[r²SCAN+rVV10] cubic LuIr2(110)/hexagonal AlN(11-20) interface (remark: this method failed a lab check: work of separation): separation work = 2.57 J/m2